Calculated properties

| Formula | Symmetry | System | observed | Method | Calculated bandgap [eV] |
|---|---|---|---|---|---|
| rock-salt PbSe | Fm-3m | -0.8% biaxial strain in the (001) plane | unstrained PbSe (rocksalt, Fm-3m): band gap 0.26 eV (direct) | GW (G0W0 from PBE) | 0.53 |